Calculated properties

| Formula | System | Theory | Remark | Bader charge of As (ground state) [e] | Bader charge of As (with the core hole, counting its charge) [e] |
|---|---|---|---|---|---|
| clean (110)-oriented GaAs surface | surface As atom (bonded to 3 Ga, and to Cl of the adsorbate; 0.4 Å below the adsorbate-free surface's top heavy atom) beside reacted Cl2 (split into Cl (on As) and Cl (on Ga)), coverage 0.74 per nm² | r2SCAN on r2SCAN+rVV10 geometries | other products may be lower | -0.09 | -0.19 |